Computed values

TiHfSnPbO6 (F-43m) | vdW-DF2 (remark: doubtful: it includes the strain energy of another functional's geometry) | E_f: -2.65 eV per atom
ordered GaTe0.5S0.5 (R-3m) | DFT (PBEsol) (remark: doubtful: it includes the strain energy of another functional's geometry) | E_f: -0.27 eV per atom
AgBiO2 (R-3m) | SevenNet-l3i5+D3(BJ) (machine-learned potential) | E_f: -0.77 eV per atom
Na3MnTlIn (C2221) | DFT (PBE) | E_f: 0.17 eV per atom
cinnabar HgTe (P3121) | PET-OMAD-S (machine-learned potential) | E_f: -0.10 eV per atom; vs experiment: HgTe (F-43m): formation enthalpy = -7.6 kcal/mol (298 K)
CaMgCl4, 2D sheet | DFT (PBE) | E_f: -2.13 eV per atom
ScPb2BiO6 (Amm2) | DFT-LDA (remark: doubtful: it includes the strain energy of another functional's geometry) | E_f: -1.87 eV per atom
Ga3B3N5Sb (P3m1) | DFT-LDA (remark: doubtful: it includes the strain energy of another functional's geometry) | E_f: 0.35 eV per atom
AlB5Sb6 (Pm) | vdW-DF-C09 | E_f: 0.40 eV per atom
TiNb2C3 (P-3m1) | revPBE (remark: doubtful: it includes the strain energy of another functional's geometry) | E_f: -0.72 eV per atom
Ba4P2FCl (C2/m) | PET-MAD-S 1.6 (machine-learned potential) | E_f: -2.12 eV per atom
Mo2S3Te (P-3m1), P3m1 order with 5% unlike pairs | DFT-LDA (remark: doubtful: it includes the strain energy of another functional's geometry) | E_f: -0.81 eV per atom
ZnMg2 (P-62m) | DFT (PBE) | E_f: -0.01 eV per atom
Al4CoPt (I422) | DFT-LDA (remark: doubtful: it includes the strain energy of another functional's geometry) | E_f: -0.54 eV per atom
GaKSiO4 (P63) | SevenNet-l3i5 (machine-learned potential) | E_f: -2.35 eV per atom
Rh2LaGe2 (I4/mmm) | DFT (PBEsol) | E_f: -0.94 eV per atom